First-principles data

Cd4ZnTe5 (R3m), Al on Zn's site; HSE; ε(0/+) − Ev: 1.56 eV; Ec − ε(0/+): 0.01 eV